Simulation summary

formula	symmetry	case	method	remark	substitution energy [eV]
Ba1 Bi1 Pt1	No. 187	substitutional K impurity at the Ba site, 1/8 substitution	SOGGA	-	1.88
Co1 S1 Te1	-	substitutional P impurity at the S site in a sheet, 1/12 substitution	LDA	doubtful: it includes the strain energy of another functional's geometry	0.82
Ru1 Si1 Ti1	No. 62	substitutional Nb impurity at the Ti site, 1/8 substitution	HSE	-	0.74
B5 In2 N7	No. 8	substitutional Al impurity at the B site (site 4 of 5), 1/15 substitution	MACE-MPA-0 (machine-learned potential)	-	-0.67
Sc2InC	R-3m	Sn substituting for In, 1 in 7	r²SCAN	-	-0.46
ordered In$_{1.5}$Ga$_{1.5}$N$_{2}$As	No. 156	substitutional Si impurity at the Ga site (site 2 of 3), 1/9 substitution	GGA-PBEsol	-	-0.42
In1 Ru1 Sc1 Zr1	No. 99	substitutional Nb impurity at the Sc site, 1/8 substitution	HSE	doubtful: it includes the strain energy of another functional's geometry	1.86
C1 N1 Ti1 Zr1	No. 160	substitutional Se impurity at the N site, 1/7 substitution	TM	doubtful: it includes the strain energy of another functional's geometry	3.36
ordered Sn$_{0.2}$Ge$_{0.6}$Si$_{0.2}$	No. 8	substitutional Al impurity at the Ge site (site 4 of 6), 1/18 substitution	r2SCAN+rVV10	doubtful	0.11
La5Ni2Sb	Fmmm	Si substituting for Sb, 1 in 4	HSE	doubtful: it includes the strain energy of another functional's geometry	1.27
Ca2 Mo1 O6 Sc1	No. 12	substitutional Ta impurity at the Mo site, 1/4 substitution	GGA-PBEsol	-	-3.58
ordered Mg$_{0.4}$Cd$_{0.6}$S	No. 166	substitutional In impurity at the Cd site (site 2 of 2), 1/9 substitution	AM05	doubtful: it includes the strain energy of another functional's geometry	0.20
CuB4O7	Cmcm	Al substituting for B (site 2 of 2), 1 in 16	SevenNet-l3i5 (machine-learned potential)	-	-0.27
Ge1 O4 Ti1	No. 26	substitutional Cl impurity at the O site (next to 2 Ge and 1 Ti), 1/16 substitution	SevenNet-l3i5 (machine-learned potential)	-	2.50
Al1 Ga4 N3 P2	No. 5	substitutional In impurity at the Ga site (4-fold site), 1/12 substitution	GGA-PBEsol	-	1.03
tungstenite (WS$_{2}$)	No. 194	substitutional Si impurity at the W site, 1/8 substitution	HSE06+D3(BJ)	-	4.45